Computed values

reaction Sc(Me-amd)3* → Sc(Me-amd)2* + Me-amd* on Al/Sc-terminated Al3Sc(111) precovered with 6.9 H per nm², 2.03 nm² cell, Me-amd: N,N'-dimethylacetamidinate; rev-vdW-DF2 (remark: the layer rearranges into a higher form than its reference, and a lower one may exist; the search may have missed a lower arrangement of the layer); Sc-N bond length in the transition state (breaking bond): 2.87 angstrom; imaginary frequency of the transition state (magnitude, rigid slab): 37 cm-1; q_ads(TS), net Bader charge: -0.47 e; ΔE_ZPE‡ for the forward reaction: -0.02 eV